Calculated properties

Formula	Space group	Case	Theory	Remark	Energy of formation [eV]
manganese selenide	R-3m, #166	neutral selenium-site vacancy (VSe) (site 1 of 2), 24-atom cell, Se-rich growth conditions	MS1	not the ground state; doubtful: it includes the strain energy of another functional's geometry	3.4